Crystal, Space group, Case, Method, Remark, Result
AlN, "P6₃mc, #186", "wurtzite-type, shear along [11̄00] on (0001) superimposed on a constant 8 GPa hydrostatic pressure, other stresses relaxed, stress and strain excluding the hydrostatic preload", r2SCAN, -, strain along the plane normal under 21% shear 1.7 %; strain along the plane normal under 24.5% shear 2.0 %; strain along the plane normal under 28% shear 2.2 %; strain along the plane normal under 31.5% shear 2.3 %
Al, Fm-3m, "under a constant hydrostatic tension of 2 GPa, in shear on (111) along [11-2], other stresses relaxed, stress and strain counted from the hydrostatic state", r2SCAN, past the first instability in r2SCAN, strain along the plane normal under 17.5% shear 2.6 %; strain along the plane normal under 19.2% shear 3.0 %; strain along the plane normal under 21% shear 3.5 %; strain along the plane normal under 24.5% shear 4.2 %
HfO₂, "P2₁/c, #14", "baddeleyite, a < b < c, β = 100°, (100) biaxial loading, εxx = εyy > 0, σzz = 0 with z normal to the plane", r2SCAN, -, out-of-plane strain at 5.2% biaxial strain -3.3 %; out-of-plane strain at 5.5% biaxial strain 4.4 %; out-of-plane strain at 6% biaxial strain 4.3 %
Pt, "Fm3̄m, #225", "shear plane (001), shear direction [110], remaining stresses zero", r2SCAN, "a lower, probably false magnetic state was set aside", strain along the plane normal under 1.4% shear 0.1 %; strain along the plane normal under 3.5% shear 0.5 %